First-principles data

F₆Li₂Si in #146 was studied in DFT (r2SCAN), where its total magnetic moment per atom equals 0.0 μ_B/atom.
I₂Si in #11 was studied in r2SCAN+rVV10, where its total magnetic moment per atom equals 0.0 μ_B/atom.
Hf₂Pd in #139 was studied in DFT (r2SCAN), where its total magnetic moment per atom equals 0.0 μ_B/atom.
Within r2SCAN+rVV10, ClLiO₂ in #138 is found to have a total magnetic moment per atom of 0.0 μ_B/atom.